crystal  space group  system  functional  result  measured
Al9Y2Sr  R-3m  -  r²SCAN  volume 20.2 Å3/atom  -
Al5Mo  Amm2  -  GGA-PBEsol  vL (polycrystal) 6.226 km/s; S-wave velocity of the polycrystalline material 2.761 km/s; elastic Debye temperature θD 372.6 K  -
In3Al2P4As  R3m  -  GGA-PBEsol  harmonic mean of the directional hole effective masses 0.208 m_0; G_Hill 35.49 GPa; Young's modulus (Voigt–Reuss–Hill average) 91.32 GPa; elastic stiffness c11 125.5 GPa; elastic stiffness c12 47.60 GPa  -
InS  R3m  -3.6% biaxial strain in the (0001) plane  r²SCAN+D3(BJ)  length of lattice vector a 3.731 Å; lattice parameter c 25.02 Å; density ρ 4.852 g/cm^3; mean NN distance 2.489 Å; d_min(S–first shell) 2.489 Å; longest S bond length in the first coordination shell 2.489 Å  unstrained InS (Pnnm): density 5.18 g/cm³